Crystal; Space group; System; Functional; Remark; Result
rhodium zinc boride Rh₂ZnB; Cmcm; -; r²SCAN; metallic, and in good metals electrons carry most of the heat; "ratio of bulk to shear moduli (K/G) 2.46; longitudinal wave velocity 5.91 km s⁻¹; transverse elastic wave velocity v_t 3.04 km s⁻¹; v_m 3.40 km s⁻¹; θ_Debye 444 K; lower limit of lattice thermal conductivity 1.3 W/m·K"
intermetallic Y₆TiBi₂; P6̄2m; -; r²SCAN+rVV10; -; "Fermi-level DOS projected onto Y 4d orbitals (per eV per Y atom) 0.76; Fermi-level DOS projected onto Ti 3d orbitals (per eV per Ti atom) 0.75; Fermi-level DOS projected onto Bi 6s orbitals (per eV per Bi atom) 0.007; Fermi-level DOS projected onto Bi 6p orbitals (per eV per Bi atom) 0.076"
barium calcium molybdenum nitride BaCa₂MoN₄; Pbca; -; r²SCAN; -; "V_zz(Ba) 8.02 ×10²¹ V/m²; asymmetry parameter of the electric field gradient at Ba 0.95; magnitude of e²qQ/h at the Ba site 45.8 MHz; highest Ba NQR frequency 26.1 MHz; V_zz(Mo) 2.82 ×10²¹ V/m²; asymmetry parameter of the electric field gradient at Mo 0.37"
intermetallic La₃Pt₄Sn₄; Immm; 119Sn Mössbauer spectroscopy; r²SCAN; -; "Sn Mössbauer shift δ (w.r.t. CaSnO₃ or SnO₂) 1.77 mm/s; quadrupole splitting (QS) at the Sn site -0.73 mm/s; V_zz(Sn) 8.69 ×10²¹ V/m²; asymmetry parameter of the electric field gradient at Sn 0.33"
ScRh6SiAs3; P-6m2; -; r²SCAN; -; "number of 4s electrons per arsenic atom in filled states 1.6; arsenic 4s band centre (filled states only, Fermi level at zero) -12.51 eV; number of 4p electrons per arsenic atom in filled states 3.4; arsenic 4p band centre (filled states only, Fermi level at zero) -5.03 eV"
rubidium iron oxide Rb₅Fe₃O₆; I4̄2d; -; HSE; -; "magnitude of the largest Fe magnetic moment within atomic spheres 3.73 μ_B; magnitude of the largest O magnetic moment within atomic spheres 0.15 μ_B"
NdMn2Ge2; I4/mmm; -; r²SCAN; -; net magnetic moment excluding 4f moments 0.00 μB per formula unit
Rb₂Mg(SeO₄)₂·6H₂O; P2₁/c; -; r²SCAN; -; "11 component of the elastic stiffness tensor in Voigt notation 35.1 GPa; 12 component of the elastic stiffness tensor in Voigt notation 18.1 GPa; 13 component of the elastic stiffness tensor in Voigt notation 21.8 GPa; 22 component of the elastic stiffness tensor in Voigt notation 41.4 GPa; 23 component of the elastic stiffness tensor in Voigt notation 14.2 GPa; 33 component of the elastic stiffness tensor in Voigt notation 43.2 GPa"